DFT-PBEsol run on Pt16BiAs (C2/m) finished: average nearest-neighbor distance at the 12-coordinate As site = 2.788 Å